Calculated properties

Ba2AlB4O9Cl in P42nm by r²SCAN -> density 3.47 g/cm³, energy above competing phases 6 meV/atom, cohesive energy 6.43 eV/atom
Hf6O11F2 in P-1 by HSE -> theoretical least direct gap 5.89 eV
lithium aluminum ditelluride (LiAlTe2) in R3 by r²SCAN+rVV10 -> density 3.41 g/cm³, energy above competing phases 137 meV/atom, cohesive energy 3.28 eV/atom
BaO in P63/mmc by r²SCAN -> shear modulus 30 GPa, Young's modulus 80 GPa; vs experiment: BaO (rock salt, Fm-3m): shear modulus 35.55 GPa (single crystal, 298 K, Hill average from single-crystal constants, ultrasonic pulse)
antifluorite dilithium sulfide by TDDFT on the F centre (PBE0, in an embedded cluster) -> mean energy of the F centre's absorption band by TDDFT 2.97 eV, photon energy of the lowest part of the F centre's band by TDDFT 2.97 eV, splitting of the F centre's band by TDDFT 0.00 eV
Cu29Be3Ge4 in P31m by r²SCAN -> density 8.59 g/cm³, energy above competing phases 36 meV/atom, cohesive energy 3.87 eV/atom, states at Fermi level 0.29 per eV per atom
TaAg6Al2 in I4/mmm, (001) surface plane, slab: large by the study of adsorption in HSE06+D4 (starting from r²SCAN's structures) -> adsorption energy of O by HSE06+D4 1.34 eV
SnTaO4 in C2/c by r²SCAN -> formation energy -2.52 eV per atom
Tl2Ru2O7 pyrochlore by r²SCAN -> volume 12.1 Å³ per atom
Mn2Pd in Immm by r²SCAN -> magnetic moment 0.00 μB per atom
Ca2NiHfO6 in P21/c by HSE -> theoretical least direct gap 2.62 eV
Co3Si in Cmcm by r²SCAN -> magnetic moment 0.85 μB per atom